We ran B3LYP-D4/C-PCM on the Si(OSiH₃)(OH)₂-OSiH₃ cluster (model for SiO₂) at the second transition state of aqueous Si-O bond cleavage by acid hydrolysis with H₃O⁺ (4 further explicit waters, etchant at 1 mol/L, associative path; at this point: H transfer) and found that its Si–O distance to the leaving group is 1.647 Å and its magnitude of the unstable-mode frequency is 457 cm⁻¹.
We ran PBEsol on HSE06 geometries on a Si vacancy with added 4 H (charge 0; 3.0 Å into the Si0.75Ge0.25 from the Si0.75Ge0.25/SiO2 interface at the channel's upper face; nearest its centre are H at 1.1 Å, H at 1.1 Å and H at 1.2 Å) in a stack of HfO₂/SiO₂ on (001) Si₀.₇₅Ge₀.₂₅ coherently strained to silicon (remark: atoms' shifts narrowly missed their lab check; one small model of the interface; the alloy is an ordered stand-in) and found that its initial-state Si 2p binding energy shift due to the defect, for a single atom 3.9 Å from the defect centre is -0.02 eV, its defect-induced Si 2p XPS binding energy shift in the initial-state approximation, averaged over the 2 atoms forming the lower-valued of 2 sets located 4.0 Å from the center of the defect is -0.09 eV, its defect-induced initial-state Si 2p binding-energy shift for one atom 4.0 Å from the defect center (higher-valued of 2 site types at that distance) is -0.04 eV, its initial-state Ge 2p binding energy shift due to the defect, for a single atom 4.0 Å from the defect centre is -0.02 eV, its defect-induced Si 2p core-level binding energy shift (initial-state approximation, mean of 3 atoms at 4.1 Å from the defect centre) is -0.07 eV and its initial-state Si 2p binding energy shift due to the defect, for a single atom 4.3 Å from the defect centre is -0.11 eV.
When the gas-phase ligand exchange WHBr4 + SiH4 → WH2Br3 + SiH3Br is calculated with PBE0-D3(BJ)//ωB97X-D3(BJ) (remark: not checked against measurements; strong spin-orbit coupling is left out), the ΔH_rxn at 298 K is 0.9 kJ/mol.
We ran PBEsol on r2SCAN geometries on Zr dissolved in HfC (hafnium carbide) (Fm3̄m) (Δμi ≤ 0 and vacancy E_f ≥ 0 as the only bounds on the rich limits, no limits from other compounds) (remark: the same calculation in r2SCAN missed its lab check; this route is in doubt) and found that its activation energy for Hf-vacancy-mediated diffusion at equilibrium under Hf-rich conditions, referenced to the most stable site is 13.04 eV and its activation energy for Hf-vacancy-mediated diffusion at equilibrium under C-rich conditions, referenced to the most stable site is 11.82 eV.
We ran optB88-vdW//rev-vdW-DF2 on CHCHCCHCHC adsorbed on Rh(100) (remark: the same calculation in rev-vdW-DF2 missed its lab check) and found that its formation energy (reference species: CH₄(g), H₂(g)) is 5.28 eV.
We ran r2SCAN on HSE06 geometries on B on Ga's site next to interstitial H in zinc-blende GaAs (F-43m) (charge 0, spin 1/2, about C3v symmetry, nucleus: Ga with 4 As at 2.45 Å, 6.59 Å from the atom with the most spin, mean of 3 alike) and found that its Voronoi spin population of the atom is 0.006 electrons.
When the product complex for the gas-phase ligand-exchange reaction IrH₃F₃ + AlH₃ → IrH₄F₂ + AlH₂F (quartet spin state) is calculated with ωB97X-D3(BJ) (remark: a species has a lower, rearranged form; a species is a high-lying quartet, not what would really form), the entropy with respect to the infinitely separated reactants (298 K, 1 bar) is -118.9 J/(mol K).
We ran LAK ΔSCF on r2SCAN geometries on an O atom (neighbours Zn at 2.02 Å (which has 4 O), In at 2.10 Å (5 O), In at 2.25 Å (6 O), In at 2.28 Å (6 O); 2.65 Å from the defect) at an O vacancy holding one H (charge +1; as H on metal; the missing O was bonded to 3 In and 1 Zn; nearest metals In at 2.0 Å, Zn at 2.2 Å, In at 2.2 Å, In at 2.7 Å and Zn at 3.3 Å) in amorphous InZnO_x (In/Zn = 2/1) (remark: not checked against measurements; a learned potential made the glass; without the cell's charged background, about 0.2 eV higher per unit of positive charge) and found that its O 1s XPS binding energy shift vs. the mean over O atoms in the defect-free film is 0.41 eV.
When the aqueous cleavage of the Y-O bond of Y(OH)F(H2O)-OY(OH)2(H2O) (a cluster model of Y2O3) by H2O2 (keeping its O-O bond) (3 further explicit waters, etchant at 1 mol/L, a path on which the metal first binds the new group) is calculated with ωB97M-V/SMD//B3LYP-D4 (remark: this method missed its lab check; includes the metal's uptake of water; the metal may hold too few waters; forms with a further bridge, which can be much lower, were left out), the G_rel of the reactant complex (RC) at 25 °C, with the infinitely separated reactants set to zero is -85.0 kJ/mol, the relative Gibbs energy of TS1 (Y-O bond forming and H transfer, 25 °C, separated reactants taken as zero) is -68.8 kJ/mol, the ΔG of the intermediate vs. separated reactants (bond intact, new ligand other than H2O on the metal, 25 °C) is -105.0 kJ/mol, the free energy of the second transition state (Y–O bond breaking) relative to the isolated reactants at 25 °C is -60.9 kJ/mol and the free energy of the product complex with respect to the isolated reactants at 25 °C is -74.5 kJ/mol.
When ZnSe (zinc selenide) (F4̄3m) (tensile axis ∥ [111], all other σij = 0) is calculated with r2SCAN, the transverse strain along [11̄0] at 13.6% tensile strain is -2.0 %, the transverse strain along [11̄0] at 15% tensile strain is -1.9 % and the transverse strain along [11̄0] at 17.5% tensile strain is -1.5 %.
We ran r2SCAN on a Zn atom (bonded to 4 O; 3.74 Å from the defect) at interstitial H (charge -1; as a hydroxyl; nearest metals Zn at 2.4 Å, Zn at 2.4 Å, Zn at 2.6 Å, Zn at 2.7 Å and Zn at 3.2 Å) in amorphous Ga-Zn oxide (Ga:Zn = 1:1) (remark: not checked against measurements; a learned potential made the glass; metals trap two of the electrons; includes a lasting rearrangement of the glass; without the cell's charged background, about 0.2 eV higher per unit of positive charge; with the core hole its sign may differ) and found that its initial-state Zn 1s core-level binding energy shift relative to the Zn average in the defect-free film is -0.30 eV and its Zn 1s binding energy shift in the initial-state approximation, relative to the same atom without the defect is 0.27 eV.
When the vapor-phase conversion of ScCl₃ and GeH₃ into ScCl₂ and GeH₃Cl by an abstraction mechanism is calculated with transition-state theory with Eckart tunneling on PBE0-D3(BJ)//ωB97X-D3(BJ) (remark: not checked against measurements; in ωB97M-V at 300 °C it's limited by the products' separation, so only an upper bound; overstated, as the saddle lies below the reactants), the log10 k at 100 °C (high-pressure limit, k in cm³ molecule⁻¹ s⁻¹) is -23.0, the log10 k at 200 °C (high-pressure limit, k in cm³ molecule⁻¹ s⁻¹) is -20.2, the log10 k at 300 °C (high-pressure limit, k in cm³ molecule⁻¹ s⁻¹) is -18.4 and the log10 k at 400 °C (high-pressure limit, k in cm³ molecule⁻¹ s⁻¹) is -17.1.
We ran rev-vdW-DF2//r2SCAN+rVV10 on the ligand transfer F* + SiHCl(CH3)2 → Cl* + SiHF(CH3)2, which hands Cl to a top Cd atom (originally bonded to 7 F) on CdF₂ surface with (111) orientation (1.50 nm² supercell) (remark: r2SCAN+rVV10 missed its lab check on barriers) and found that its activation energy from the adsorbed state is 0.27 eV, its energy of the transition state relative to the isolated reactants is -0.14 eV and its reverse reaction barrier with the products still adsorbed is 1.26 eV.
When an In atom (neighbours O at 2.04, 2.07, 2.09, 2.11 and 2.34 Å; nearest metal Zn at 3.04 Å; 3.65 Å from the defect) at an O vacancy holding one H (charge 0; as H on metal; the missing O was bonded to 1 In and 2 Ga; nearest metals Ga at 1.8 Å, Ga at 2.2 Å, In at 2.4 Å, In at 3.2 Å and In at 3.7 Å) in a-InGaZnO₄ model prepared by cooling at 3 K/ps is calculated with HSE06 on r2SCAN geometries (remark: a learned potential made the glass; it may ionize in a larger cell; this form is never the stable one in HSE06), the s-projected atomic spin population (PAW sphere) is 0.007 electrons, the atomic p spin population (PAW sphere) is 0.001 electrons and the l = 2 spin population in the atom's PAW augmentation sphere is 0.000 electrons.
When Se substituting for Si at the 90° Shockley partial in Si (silicon) (Fd3̄m) (Burgers vector 1/6⟨112⟩, line along ⟨110⟩, glide plane (111), core structure: glide set, with the double-period reconstruction, one defect per 15.4 Å of line) is calculated with r2SCAN, the nearest-neighbour distance of Se in the bulk, charge state +1 is 2.54 Å, the Löwdin charge of Se in the bulk, charge state +1 is 0.04 e and the local magnetic moment of Se in the bulk host, charge state +1 (Hirshfeld partitioning) is 0.05 Bohr magnetons.
When P at a vacancy trap on the Si sublattice of RhSi (rhodium silicide) (Pnma) (P coordinated by 6 Rh and 2 Si) is calculated with r2SCAN+rVV10 on rescaled r2SCAN geometries (remark: not checked against measurements; the lowest interstitial has a host atom off its site, which may take a high barrier to reach; in the undisturbed crystal it would dissolve less, bind to vacancies more strongly and perhaps move faster), the ZPE-uncorrected E_bind(P_i–vacancy) with attraction taken as positive is 5.55 eV and the zero-point-corrected vacancy binding energy E_bind of interstitial P (ZPE from r2SCAN, positive when binding is favorable) is 5.55 eV.